SiI₃OC(CH₃)(CHC(CH₃)(O)) adsorbate on the Si-terminated IrSi(011) slab (bulk lattice constants b < a < c) by optB88-vdW//rev-vdW-DF2 (remark: the same calculation in rev-vdW-DF2 missed its lab check on binding energies; a lower, chelated state may have been missed) -> Gibbs adsorption energy within the harmonic approximation at 200 °C and 10 Pa -1.05 eV, Gibbs adsorption energy within the harmonic approximation at 300 °C and 10 Pa -0.72 eV, Gibbs adsorption energy within the harmonic approximation at 400 °C and 10 Pa -0.40 eV